With LAK on r2SCAN geometries, we obtain for an O atom (bonded to 1 In, 1 Ga and 2 Zn; 3.85 Å from the defect) at interstitial H (charge -1; as H on metal; nearest metals In at 2.0 Å, In at 2.1 Å, In at 2.3 Å, Zn at 2.8 Å and Ga at 3.4 Å) in non-crystalline In–Ga–Zn oxide with [In]:[Ga]:[Zn] = 5:1:3 (remark: such values missed their lab check; a learned potential made the glass; usually not the lowest form at this charge) a ¹⁷O quadrupole coupling constant (C_Q) of 1.82 MHz.

Calculations on a surface Ni atom (bonded to 4 Si, and to 2 C of the adsorbate; 0.2 Å above the adsorbate-free surface's top heavy atom) beside intact adsorbed pyridine on bare NiSi(010), in the setting Pnma, whose b is the shortest axis (coverage 0.89 per nm²) with r2SCAN ΔSCF on r2SCAN+rVV10 geometries (remark: its lab check passed, but had no case like this; the thin slab distorts; the surface is metastable, as it has a lower form; its calibration, in a metal, may not carry over) yield an E_B(Ni 2p3/2) (E_F = 0, calibrated to one experimental line) of 853.21 eV.

With HSE06, we obtain for the C interstitial (C(i)) in baddeleyite (zirconium dioxide) (charge +1, spin 1/2, about C1 symmetry, nucleus: Zr with 7 O at 2.07 to 2.37 Å and 1 C at 2.34 Å, 2.34 Å from the atom with the most spin) (remark: this charge is never the stable one) a quadrupolar coupling constant of ⁹¹Zr of 17.8 MHz, an EFG asymmetry parameter η of 0.72, a Voronoi atomic spin population ρ of -0.006 electrons, a s-projected spin magnetization within the atom's PAW sphere of -0.002 electrons and a d-orbital spin population in the atom's PAW sphere of -0.005 electrons.

Calculations on the reaction Ru(tmm)(CO)3 → Ru(tmm)(CO)2* + CO* (Ru(tmm)(CO)3 = tricarbonyl(trimethylenemethane)ruthenium) at a full inhibitor layer of (dimethylamino)trimethylsilane (bound by SiMe3(NMe2) → SiC3H9* + C2H6N*; 1.3 per nm²) on pristine C54-TiSi2(001) (1.57 nm² cell, gas at 10 Pa) with transition-state theory on r2SCAN+rVV10 (remark: not checked against measurements; from a constrained structure, not a true saddle; the inhibitors move aside, over an unknown barrier; the product can fall back, so it assumes a further step that takes 1 s; the slab has a lower form; with estimated vibrations) yield a log10 of the site-normalized net reaction rate in s⁻¹ at 150 °C, with competing channels neglected of -1.7, a log10 of the site-normalized net reaction rate in s⁻¹ at 250 °C, with competing channels neglected of -4.3 and a log10 of the site-normalized net reaction rate in s⁻¹ at 350 °C, with competing channels neglected of -6.1.

With r2SCAN, we obtain for an O atom (bonded to 2 In, 1 Ga and 1 Zn at 1.86 to 2.24 Å) in non-crystalline In–Ga–Zn oxide with [In]:[Ga]:[Zn] = 3:1:2 (defect-free, quenched sample 1) (remark: such values missed their lab check; a learned potential made the glass) a ¹⁷O quadrupole coupling constant (C_Q) of 1.48 MHz and an EFG asymmetry parameter η of 0.58.

With r2SCAN ΔSCF on r2SCAN+rVV10 geometries, we obtain for a surface Si atom (bonded to O and 2 C, and to O of the adsorbate; 1.5 Å below the adsorbate-free surface's top heavy atom) beside reacted atomic O (turned into CH3O (with CH3 from the slab, on Si)) on α-cristobalite SiO2(101) surface with 2.4 OSi(CH3)3 and 2.4 OH groups per nm² (coverage 0.61 per nm²) (remark: its lab check passed, but had no case like this; one of several forms of this termination; other products may be lower) a Si 2p3/2 core-level binding energy (CLBE, from the surface's pre-adsorption vacuum level, aligned to one measured peak) of 106.64 eV, a Si 2p3/2 binding energy shift relative to the substrate peak of -1.20 eV, a Si 2p3/2 CLS in the initial-state approximation, relative to the substrate peak of -1.05 eV and a final-state component of the Si 2p3/2 CLS (referenced to the substrate line) of -0.15 eV.

With binary-encounter-Bethe (BEB) theory on Hartree-Fock orbitals with an ωB97M-V threshold, we obtain for gaseous BClI2 (name: chlorodiiodoborane) (remark: not checked against measurements) a Maxwellian electron-impact ionization rate coefficient at T_e = 2 eV of 5.8e-16 m³/s, a Maxwellian electron-impact ionization rate coefficient at T_e = 3 eV of 4.5e-15 m³/s, a Maxwellian electron-impact ionization rate coefficient at T_e = 5 eV of 2.6e-14 m³/s and a Maxwellian electron-impact ionization rate coefficient at T_e = 10 eV of 1.2e-13 m³/s.

With ωB97M-V/SMD//B3LYP-D4, we obtain for the breaking of the Si-O bond in a cluster model of SiO2, Si(OH)2F-OSi(OH)3, by H3PO4 with H3O⁺ participation in the aqueous phase (3 further explicit waters, etchant at 1 mol/L, its parts already together, associative path) (remark: this method missed its lab check) a Gibbs free energy of association of the separated reactants into the reactant complex at 25 °C of 4.2 kJ mol⁻¹, a Gibbs free energy of the first transition state (Si-O bond formation) relative to the separated reactants at 25 °C of 44.3 kJ mol⁻¹, a Gibbs free energy of the first intermediate (adduct) relative to the separated reactants at 25 °C of 34.0 kJ mol⁻¹, a relative Gibbs energy of TS2 (hydrogen transfer, 25 °C, separated reactants as zero) of 55.3 kJ mol⁻¹, a G(INT2, adduct) − G(separated reactants) at 25 °C of 47.1 kJ mol⁻¹ and a ΔG‡ for Si-O bond cleavage via TS3 measured from the separated reactants at 25 °C of 47.2 kJ mol⁻¹.

With PBEsol + Landauer transport, we obtain for two FeB-type TiSi(010) electrodes joined by 7.7 O atoms per nm² (listed from the bottom up, close-packed rows parallel) (remark: the same calculation in r2SCAN missed its lab check on sharp joins of pure metals; an idealized interface) an areal resistance of 6.21 fΩ m², a mean electron reflectance of 61.6 % and an area-normalised Landauer conductance, G/A of 0.09927 ×10¹⁵ S/m².

Calculations on a wurtzite GaN(0001) capacitor with Co(0001) electrodes under short-circuit boundary conditions (8 cation planes thick, hcp Co strained to fit the film, abrupt single-domain model) with LDA on r2SCAN+rVV10 geometries (remark: not checked against measurements; an electrode reconstructed) yield an electric field in the film perpendicular to the interfaces (positive in the polarisation direction) of 2.3 MV/cm.

With transition-state theory with Eckart tunneling on PW6B95-D3(BJ)//ωB97X-D3(BJ), we obtain for the gas-phase ligand-exchange reaction Si(OCH3)4 + Al(CH3)3 → Si(CH3)(OCH3)3 + Al(CH3O)(CH3)2 (remark: not checked against measurements) a log10(k_∞/cm³ molecule⁻¹ s⁻¹) at 100 °C of -19.8, a log10(k_∞/cm³ molecule⁻¹ s⁻¹) at 200 °C of -19.0, a log10(k_∞/cm³ molecule⁻¹ s⁻¹) at 300 °C of -18.4 and a log10(k_∞/cm³ molecule⁻¹ s⁻¹) at 400 °C of -18.0.

Calculations on a Mo substitutional (Mo(Si)) in diamond cubic silicon (Fd-3m) (in its lowest form at each charge) with DD-r2SCAN yield an elastic dipole P at charge 0, with P_ij = P δ_ij (positive for expansion of the host) of 3.8 eV.

Calculations on the Cu–Ru pair (neutral atoms, isolated) (lowest electronic state found, relative to the separate atoms) with scalar-relativistic PBE0 (remark: not checked against measurements) yield an interaction energy ΔE_int at 1.3 Å of 29.08 eV, an interaction energy ΔE_int at 1.4 Å of 18.11 eV, an interaction energy ΔE_int at 1.5 Å of 11.25 eV, an interaction energy ΔE_int at 1.6 Å of 6.485 eV, an interaction energy ΔE_int at 1.8 Å of 1.344 eV and an interaction energy ΔE_int at 2 Å of -0.734 eV.

Calculations on a Ge–vacancy defect pair (Ge(Si)–V(N)) in beta-silicon nitride (charge 0, spin 1/2, on the N site with 3 Si at a mean 1.73 Å, about Cs symmetry, nucleus: N with 3 Si at 1.72 to 1.73 Å, 1.72 Å from the atom with the most spin, mean of 2 alike) with PBEsol on HSE06 geometries yield an a_iso(¹⁴N) of 12.1 MHz, a ¹⁴N dipolar HFCC A_dip (A∥ = A_iso + 2A_dip) of 2.08 MHz, a quadrupolar coupling constant C_Q for nitrogen-14 of -2.13 MHz and a Voronoi atomic spin population ρ of 0.043 electrons.

Calculations on a Cu dopant on a C site (Cu(C)) in zinc-blende silicon carbide (charge +3, Cu relaxed off the site, like an interstitial beside a vacancy, no free-carrier scattering) with HSE06 (partly with r2SCAN force constants) + T-matrix and Boltzmann transport (remark: the same calculation in r2SCAN missed its lab check on dopants that give free carriers; the defect's scattering is probably a little low; may not be converged in the phonon mesh; from a small supercell, whose images affect the defect strongly) yield a lattice contribution to the thermal conductivity at 300 K with 1 × 10¹⁷ defects per cm³ of 536 W/(m·K), a κ_lat(300 K) at a defect concentration of 1×10¹⁸ cm⁻³ of 501 W/(m·K), a lattice thermal conductivity at 300 K for a defect concentration of 1 × 10¹⁹ cm⁻³ of 368 W/(m·K) and a lattice thermal conductivity (LTC) with 1 × 10^20 defects/cm^3 at T = 300 K of 178 W/(m·K).

With rev-vdW-DF2, we obtain for the CoSi(100) slab with one Sn atom substituted at the Co site 0.9 Å below its Co/Si-terminated surface (Sn relaxes off the site) (remark: this method missed its lab check on pure metals; the clean slab may be magnetic) a substitution energy (Sn taken from solid α-Sn, Co returned to ferromagnetic solid Co) of 0.40 eV.